compound & space group & case & method & result & observed \\
\hline
SiH$_8$ & I$\bar{4}$m2 & at a pressure of 1 GPa & evGW@r2SCAN & calculated E$_g$ (direct) 12.07 eV & - \\
KLiSn$_4$I$_{10}$ & I422 & - & HSE06@PBE & calculated E$_g$ (direct) 2.142 eV & - \\
C$_{14}$H$_{14}$N$_4$O$_6$ & P$\bar{1}$ & - & HISS & calculated E$_g$ (direct) 4.265 eV & - \\
Zn$_3$SnSi$_2$O$_8$ & C2/m & - & SCAN & calculated E$_g$ (direct) 2.657 eV & - \\
Na$_5$AgAs$_2$S$_8$ & Pm & +1.5% uniaxial deformation along [010] & mBEEF & calculated E$_g$ (direct) 2.186 eV & - \\
KLaSn$_2$O$_6$ & I$\bar{4}$2m & under biaxial strain of +1% in the (001) plane & PBEsol & calculated E$_g$ (direct) 1.559 eV & - \\
C$_4$H$_5$BrClN$_3$ & P$\bar{1}$ & - & rVV10 & calculated E$_g$ (direct) 2.207 eV & - \\
Sc$_2$Se$_3$ & Immm & - & HSE03+SOC & calculated E$_g$ (direct) 1.059 eV & Sc2Se3 (Fddd): band gap = 2.13 eV \\
PbGeTeO6 & P-6c2 & - & PBEsol & calculated E$_g$ (direct) 2.425 eV & - \\
HfSnPt$_2$Se$_8$ & P2/m & under biaxial strain of +1.5% in the (001) plane & HSE06 & calculated E$_g$ (direct) 1.176 eV & - \\
B$_4$BiAsSb$_2$ & Amm2 & - & B3PW91 & calculated E$_g$ (direct) 1.626 eV; median ħω of optical transitions 5.919 eV & - \\
Sr$_2$LuBiO$_6$ & C2/m & under biaxial strain of +1.6% in the (010) plane & HSE06 & calculated E$_g$ (direct) 3.761 eV; strain-induced change in total energy 5.817 meV per atom; average in-plane stress (σ$_{xx}$ + σ$_{yy}$)/2 (tensile > 0) 4.183 GPa & - \\